Computed values

According to SevenNet-0 (machine-learned potential), BaSrTi₂O₆ (Fm3̄m, no. 225) has a polycrystalline shear modulus in the Voigt-Reuss-Hill approximation of 99.36 GPa, a VRH-averaged elastic modulus E of 247.7 GPa, an elastic constant C11 of 288.2 GPa, an elastic constant C12 of 100.1 GPa, an elastic constant C44 of 103.1 GPa and a Hill-averaged Poisson ratio of 0.246.

According to SevenNet-l3i5 (machine-learned potential), SrPbZrSnO₆ (Pm, no. 6) has a polycrystalline shear modulus in the Voigt-Reuss-Hill approximation of 60.61 GPa and a VRH-averaged elastic modulus E of 156.7 GPa.

At the PET-OMAD-S (machine-learned potential) level, Sn₂GeSi₅ (Cmm2, no. 35) shows a polycrystalline shear modulus in the Voigt-Reuss-Hill approximation of 33.97 GPa, a VRH-averaged elastic modulus E of 87.54 GPa, a Hill-averaged Poisson ratio of 0.289, an empirically estimated Vickers hardness of 5.129 GPa, a v_L (polycrystal) of 5.363 km/s and a transverse acoustic velocity v_T in polycrystalline form of 2.923 km/s.

According to GGA-PBE, ScYN₂ (P4/mmm, no. 123) has a polycrystalline shear modulus in the Voigt-Reuss-Hill approximation of 132.8 GPa, a VRH-averaged elastic modulus E of 317.6 GPa, an elastic constant C11 of 351.7 GPa, an elastic constant C12 of 78.06 GPa, an elastic constant C13 of 89.49 GPa and an elastic constant C33 of 346.6 GPa.

According to PET-OMat-S (machine-learned potential), TiW₃CN₃ (P3m1, no. 156) has a polycrystalline shear modulus in the Voigt-Reuss-Hill approximation of 169.4 GPa, a VRH-averaged elastic modulus E of 432.4 GPa, an elastic constant C11 of 585.1 GPa, an elastic constant C12 of 182.6 GPa, an elastic constant C13 of 181.3 GPa and an elastic constant C33 of 640.0 GPa.

At the MACE-MPA-0 (machine-learned potential) level, Ta₂V₂CN₃ (C2/m, no. 12) shows a polycrystalline shear modulus in the Voigt-Reuss-Hill approximation of 136.3 GPa, a VRH-averaged elastic modulus E of 342.6 GPa, a Hill-averaged Poisson ratio of 0.257, a v_L (polycrystal) of 6.192 km/s, a transverse acoustic velocity v_T in polycrystalline form of 3.542 km/s and an elastic-constant Debye temperature T_D of 545.8 K.

At the PET-OMat-S (machine-learned potential) level, Cu₂NiSn (Amm2, no. 38) shows a polycrystalline shear modulus in the Voigt-Reuss-Hill approximation of 47.55 GPa and a VRH-averaged elastic modulus E of 126.7 GPa.

According to Stillinger-Weber (force field), Cd₂ZnTe₃ (I4̄m2, no. 119) has a polycrystalline shear modulus in the Voigt-Reuss-Hill approximation of 19.80 GPa, a VRH-averaged elastic modulus E of 51.95 GPa, an elastic constant C11 of 78.57 GPa, an elastic constant C12 of 26.88 GPa, an elastic constant C13 of 34.36 GPa and an elastic constant C33 of 65.44 GPa.